DFT results

monoclinic strontium selenite (P2₁/m), (100) slab, t_film = 12.6 Å by r²SCAN -> mean distance to the nearest neighbour 1.876 Å, distance between the film's outermost nuclei 11.39 Å, shortest distance between two atoms 1.693 Å
B5N4P (I-4), (100) surface, 6.0 Å film by HSE -> mean distance to the nearest neighbour 1.511 Å, distance between the film's outermost nuclei 5.205 Å, shortest distance between two atoms 1.376 Å
orthorhombic ordered ZrIn₀.₅Al₀.₅ (Pmmm), (110) slab, t_film = 5.0 Å by r²SCAN -> mean distance to the nearest neighbour 2.978 Å, distance between the film's outermost nuclei 2.787 Å, shortest distance between two atoms 2.924 Å
Ru3RhAl4 (I4/mmm), (100) surface, 6.3 Å film by r²SCAN -> mean distance to the nearest neighbour 2.551 Å, distance between the film's outermost nuclei 4.191 Å, shortest distance between two atoms 2.538 Å
Y5Ru4Ni (P4/mmm), (110) surface, 4.8 Å film by r²SCAN -> mean distance to the nearest neighbour 2.658 Å, distance between the film's outermost nuclei 3.824 Å, shortest distance between two atoms 2.489 Å
Zr2Ga (P63/mmc), (11-20) surface, 9.6 Å film by r²SCAN -> mean distance to the nearest neighbour 2.837 Å, distance between the film's outermost nuclei 7.306 Å, shortest distance between two atoms 2.770 Å
orthorhombic AlRu₃NbTi (Amm2), (010) slab, t_film = 8.6 Å by r²SCAN -> mean distance to the nearest neighbour 2.591 Å, distance between the film's outermost nuclei 6.567 Å, shortest distance between two atoms 2.532 Å
trigonal Ga₂BaGe₂ (P3̄m1), (101̄1) slab, t_film = 10.0 Å by r²SCAN -> mean distance to the nearest neighbour 2.654 Å, distance between the film's outermost nuclei 7.573 Å, shortest distance between two atoms 2.415 Å